compound; space group; system; functional; remark; formation energy E_f [eV]
Mg2CdZnTe4; Cm; neutral Mg-on-Cd antisite, 32-atom cell, from the pure elements; LAK; doubtful: it includes the strain energy of another functional's geometry; -0.73
Ba4 Ga3 Ge1; Pmm2; neutral barium vacancy defect (next to 8 Ba, 5 Ga and 2 Ge), 32-atom cell, from the pure elements; PBEsol; -; 1.97
Sr2Rh2GeSi; P4mm; neutral Rh vacancy, 24-atom cell, from the pure elements; PBEsol; -; 2.52
TiAl3; R-3m; neutral Ti vacancy, 36-atom cell, Ti-rich; PET-OMat-S (machine-learned potential); -; 2.15
In1 Pd1 U1; P31m; neutral indium-on-palladium antisite defect (next to 6 In and 3 U), 27-atom cell, from the pure elements; PET-OMat-S (machine-learned potential); -; 1.85
Ca4Cu; Pm-3m; neutral Ca interstitial, 40-atom cell, Cu-rich; PBEsol; doubtful: the cells may differ in a second way, such as a distortion that only some of them made, so their differences needn't come from the stated change; 0.42
Ta1 W14 Zr1; Cmmm; neutral tungsten vacancy defect (site 3 of 6), 32-atom cell, from the pure elements; HSE06; doubtful: it includes the strain energy of another functional's geometry; 3.70
P1 S2 Y3; P-3m1; neutral sulfur-on-phosphorus antisite defect, 24-atom cell, from the pure elements; MACE-MPA-0 (machine-learned potential); -; -0.59